We ran PBE0-D3(BJ)/SMD//B3LYP-D4 on the aqueous cleavage of the Si-N bond of Si(NHSiH3)2(OH)-NHSiH3 (a cluster model of silicon nitride) by HF with HCl (3 further explicit waters, etchant at 1 mol/L, its parts already together, associative path) (remark: this method missed its lab check) and found that its Gibbs energy of the second intermediate relative to the separated reactants (adduct, 25 °C) is -9.7 kJ/mol and its Gibbs energy of the third intermediate relative to the separated reactants (adduct, 25 °C) is -28.6 kJ/mol.
When an F atom (in FXe; bonded to Xe) of reacted XeF2 (split into FXe (on O) and F (on Zn)) on fluorinated wurtzite ZnO(10-10), with 11.9 F per nm² (coverage 0.75 per nm²) is calculated with PBEsol ΔSCF on r2SCAN+rVV10 geometries (remark: its lab check passed, but had no case like this; the surface is metastable, as it has a lower form; other products may be lower; less sure, as electrons probably drifted into a level that the hole pulls down), the core-level F 1s binding energy (from the vacuum level of the adsorbate-free surface, calibrated to one measured line) is 689.94 eV.
We ran rev-vdW-DF2 on the splitting of surface-bound SiH2Cl2 into surface-bound SiH2Cl and Cl on the Ni/Si-terminated (111) face of NiSi already carrying 8.6 CO adsorbates per square nanometer (1.16 nm² cell) (remark: this method missed its lab check on clean surfaces' barriers; the surface itself rearranges; the barrier may be too high, as the path starts above the reactants' lowest state; the layer rearranges into a higher form than its reference, and a lower one may exist) and found that its activation barrier from the adsorbed reactant is 2.98 eV.
When the gas-phase dissociative ionization e⁻ + Mg(OH)(OtBu) → Mg(OH)⁺ + OtBu + 2 e⁻ is calculated with CCSD(T)//ωB97X-D3(BJ) (remark: not checked against measurements), the thermochemical threshold energy at 0 K is 11.67 eV.
When vanadium on Mo's site beside O on Se's site in free-standing monolayer 2H-MoSe2 is calculated with r2SCAN+rVV10 (remark: not checked against measurements), the binding energy (positive if they attract) (between neutral defects) is 0.23 eV.
We ran r2SCAN+rVV10 on a bilayer of H-MoSTe (Te-Mo-S from the bottom) on H-MoSTe (S-Mo-Te from the bottom) sliding from AbA BaB to AbA CbC stacking (sites lettered from the bottom, anions in capitals) (remark: not checked against measurements) and found that its peak interlayer shear stress (out of AbA BaB stacking) is 747 MPa.
We ran PBEsol on r2SCAN geometries on Sn migration by the vacancy mechanism in Ni3Si in Pm-3m (starting from Sn on Ni's site and a vacancy of Ni, whose lowest pair has Sn moved to Si's site) (remark: not checked against measurements; an upper bound; activation energies built on it missed their lab check) and found that its migration barrier (in all three dimensions) is 1.36 eV and its top of the highest hop in which the guest moves (above the lowest guest-vacancy pair) is 0.62 eV.
When an Os_{Ti} center in antiferrodistortive O3SrTi (charge +1, spin 3/2, about C1 symmetry, nucleus: Ti with 6 O at 1.87 to 2.04 Å, 3.93 Å from the atom with the most spin, mean of 3 alike) is calculated with r2SCAN on HSE06 geometries (remark: not checked against measurements; some of the distortion may be the host's own), the quadrupole coupling eQVzz/h of ⁴⁷Ti is 9.21 MHz.